1. permingeatite (Cu3SbSe4), structure optimized with r2SCAN: r²SCAN+SOC + Boltzmann transport with a constant mean free path (remark: the same calculation in r2SCAN missed its lab check) 295 K ordinary Hall coeff. (low field, B along a, − for electrons, + for holes) 17.8 ×10⁻¹⁰ m³/C, low-field ordinary Hall coefficient RH at 295 K for B ∥ c -4.29 ×10⁻¹⁰ m³/C, orientation-averaged normal Hall coefficient at 295 K (low field, negative for n-type conduction) 10.4 ×10⁻¹⁰ m³/C
2. gas-phase ion-pair formation e⁻ + Si(O)HMe → SiHMe⁺ + O⁻ + e⁻: PBE0-D3(BJ)//ωB97X-D3(BJ) (remark: not checked against measurements) thermochemical threshold Eth(0 K) 13.14 eV
3. the aqueous cleavage of the Si-O bond of Si(OH)-O at a corner of the prism Si6O9, on the edge between its two triangles, whose other corners bear H (a cluster model of SiO2) by acid hydrolysis with H3O⁺, 3 further explicit waters, etchant at 1 mol/L, associative path: r²SCAN-D4/SMD//B3LYP-D4 (remark: this method missed its lab check; probably too high, as the hydronium must stay beside the bond) Gibbs free energy of the reactant complex relative to the separated reactants at 25 °C 30.7 kJ mol⁻¹, ΔG‡(TS1) vs. separated reactants (Si–O formation, 25 °C) 77.3 kJ mol⁻¹, free energy of intermediate 1 (adduct) at 25 °C with respect to the separated reactants 74.0 kJ mol⁻¹, relative free energy of the second transition structure (H transfer) at 25 °C, with the sum of the isolated reactants set to zero 94.9 kJ mol⁻¹, free energy of intermediate 2 (an adduct) with respect to the isolated reactants at 25 °C 97.6 kJ mol⁻¹, ΔGPC relative to isolated reactants (T = 25 °C) 36.0 kJ mol⁻¹
4. wurtzite GaN (P63mc), interstitial Al, charge +3, no free-carrier scattering, 1e20 defects/cm³: r²SCAN + T-matrix and Boltzmann transport (remark: this method missed its lab check on dopants that give free carriers; the defect's scattering is probably a little low) defect contribution to the mean phonon scattering rate at 1 THz 0.29 ns⁻¹, defect contribution to the mean phonon scattering rate at 1.5 THz 1.8 ns⁻¹, defect contribution to the mean phonon scattering rate at 2 THz 8.3 ns⁻¹, defect contribution to the mean phonon scattering rate at 3 THz 130 ns⁻¹, defect contribution to the mean phonon scattering rate at 4 THz 140 ns⁻¹, defect contribution to the mean phonon scattering rate at 6 THz 140 ns⁻¹
5. second transition state in the aqueous cleavage of the Ge-Cl bond of Ge(OH)3-Cl by H3PO4, 3 further explicit waters, etchant at 1 mol/L, associative path; at this point: H transfer: B3LYP-D4/C-PCM d(Ge–Cl) for the bond to the leaving group 2.398 Å, imag. freq. (abs. value) 477 cm^-1
6. gas-phase dissociative ionization e⁻ + GaMe2(NHMe) → GaMe(NHMe) + CH3⁺ + 2 e⁻: ωB97M-V//ωB97X-D3(BJ) (remark: not checked against measurements) thermochemical threshold Eth(0 K) 13.02 eV
7. gas-phase reaction Al(N(CH3)2)2Br → AlH(N(CH3)2)Br + CH3NCH2: PBE0-D3(BJ) (remark: not checked against measurements) heat of reaction, ΔH, at 298 K 174.7 kJ mol⁻¹, ΔrS at 298 K, 1 bar 172 J/(mol K)
8. TiN (Fm-3m), randomly placed Al atoms on Ti sites, 2.9 per 100 lattice sites, or 6% of the Ti sites: r²SCAN on PBEsol geometries g(EF), electronic density of states per atom at the Fermi level 0.38 states/(eV atom)